Simulation summary

| Compound | Case | Functional | Remark | Smallest-magnitude principal value of the ²⁷Al hyperfine tensor [MHz] | Intermediate-magnitude principal component of A(²⁷Al) [MHz] | Largest-magnitude principal value of the ²⁷Al hyperfine tensor [MHz] |
|---|---|---|---|---|---|---|
| wurtzite AlN | nearest-neighbor Mg_Al–Li_Al pair, charge 0, spin 3/2, about Cs symmetry, nucleus: Al with 4 N at 1.86 to 1.89 Å, 1.86 Å from the atom with the most spin, mean of 2 alike | DFT-HSE06 | the isotropic part lacks core polarization | -8.56 | -9.52 | -9.71 |